Simulation summary

monoclinic ZrO2 (space group P2_1/c, No. 14), Rh dopant on a Zr site, 1 of 8 replaced / LDA (remark: doubtful: it includes the strain energy of another functional's geometry) / substitution energy E_sub 9.93 eV
monoclinic Sn5GeSe6(010) surface (space group C2/m, No. 12), thickness t = 18.7 Å / r²SCAN / average distance from each atom to its closest neighbor 2.830 Å / geometric slab thickness excluding atomic radii 16.82 Å / minimum interatomic distance 2.590 Å
B11 TiAu (space group P4/nmm, No. 129) / PBEsol+DMFT / largest paramagnetic-state d-shell local moment at long times 0.104 μB / largest instantaneous d-shell magnetic moment 1.658 μB
tetragonal Y4HfN5 (space group I4/m, No. 87) / HSE06 / computed VBM–CBM gap 0.00 eV
rhombohedral Mg5Al9 (space group R-3m, No. 166), neutral Al vacancy (site 3 of 3), periodic cell with 56 atoms / GGA-PBEsol / density of states within about 0.4 eV of the Fermi energy 0.420 states/eV per atom
orthorhombic SrNb2O6 (space group Pbam, No. 55) / SevenNet-0 (machine-learned potential) / K0 96 GPa
tetragonal YVGe(001) surface (space group P4/nmm, No. 129), thickness t = 7.6 Å / r2SCAN+D3(BJ) / specific surface energy 1.17 J/m^2
monoclinic ordered Ge0.4375Si0.5625 (space group Cm, No. 8), neutral Si vacancy (site 3 of 9), supercell of 48 atoms, under silicon-rich conditions / HSE06 (remark: doubtful: it includes the strain energy of another functional's geometry) / formation enthalpy 3.96 eV
monoclinic Mg2Pd2In3(100) surface (space group C2/m, No. 12), thickness t = 13.7 Å / optB88-vdW (remark: doubtful) / density of states within about 0.2 eV of the Fermi energy 0.470 states/eV per atom
orthorhombic Nb2PdPtGe2 (space group Pmc2_1, No. 26) / r²SCAN / E_form -0.56 eV per atom
tetragonal Ti2PdIn (space group P4/mmm, No. 123) / HSE06 / density of states within about 0.4 eV of the Fermi energy 0.853 states/eV per atom
tetragonal CdO (space group I4/mcm, No. 140) / r²SCAN / computed occupied-unoccupied gap 0.114 eV
tetragonal WZnAl2 (space group I-4m2, No. 119) / r2SCAN-L / density of states within about 0.4 eV of the Fermi energy 0.167 states/eV per atom
BaIrF6 (space group R-3m), K substituting for Ba, 1 in 8 / GGA-PBEsol / substitution energy E_sub 4.08 eV
Ba2Au4ZnGe3 (space group P-4m2) / r2SCAN+SOC / E_form -0.56 eV per atom
W5Cr (space group C2/m), (100) surface, 9.3 Å film / MS-B86bl / workfunction 4.29 eV
tetragonal CrIr5(110) surface (space group P4/mmm, No. 123), thickness t = 3.8 Å / HISS / workfunction 5.65 eV
monoclinic Au6In2Sn(010) surface (space group C2/m, No. 12), thickness t = 8.0 Å / LDA / computed VBM–CBM gap 0.00 eV
hexagonal MgHf2C (space group P6_3/mmc, No. 194) / optB88-vdW / density of states within about 0.4 eV of the Fermi energy 0.656 states/eV per atom
Ca2IrRhSi2 (space group P21/m) / TM (remark: doubtful: it includes the strain energy of another functional's geometry) / E_form -0.82 eV per atom
orthorhombic ZrPdIn2(010) surface (space group Cmcm, No. 63), thickness t = 10.4 Å / LDA / workfunction 3.85 eV
monoclinic SrCaAg(110) surface (space group C2/m, No. 12), thickness t = 16.1 Å / r²SCAN / density of states within about 0.2 eV of the Fermi energy 0.709 states/eV per atom
orthorhombic NbW2MoS8 (space group Imm2, No. 44), neutral Mo on the W site, 24-atom cell, chemical potentials of the pure elements / r2SCAN+D3(BJ) / formation enthalpy -0.22 eV
orthorhombic TiPt2(010) surface (space group Immm, No. 71), thickness t = 5.7 Å / r2SCAN+SOC (remark: doubtful: it includes the strain energy of another functional's geometry) / specific surface energy 2.69 J/m^2
orthorhombic LiLaGe2 (space group Pnma, No. 62), neutral La vacancy, periodic cell with 32 atoms / r2SCAN+rVV10+SOC / density of states within about 0.4 eV of the Fermi energy 0.222 states/eV per atom
orthorhombic ZrTiTa2Si8 (space group Amm2, No. 38), neutral Si on the Ta site, periodic cell with 36 atoms / HSE06 / density of states within about 0.4 eV of the Fermi energy 0.300 states/eV per atom
orthorhombic TiRh5 (space group Cmmm, No. 65) / r²SCAN / density of states within about 0.4 eV of the Fermi energy 0.980 states/eV per atom
monoclinic BaAgInP2(100) surface (space group C2/m, No. 12), thickness t = 12.9 Å / r2SCAN+D4 / valence band maximum below the vacuum level 3.58 eV
monoclinic NbRu6Al5 (space group C2/m, No. 12) / GGA-PBEsol / density of states within about 0.4 eV of the Fermi energy 0.653 states/eV per atom
MgAg5Zn2 (space group I4/mcm), neutral Zn vacancy, 32-atom cell / r2SCAN+SOC / density of states within about 0.4 eV of the Fermi energy 0.268 states/eV per atom
trigonal CoAuIn (space group P3m1, No. 156) / HSEsol / magnetization M 0.61 μB/atom
Ba2CaReO6 (space group Fm-3m), La substituting for Ba, 1 in 8 / GGA-PBEsol / density of states within about 0.4 eV of the Fermi energy 0.528 states/eV per atom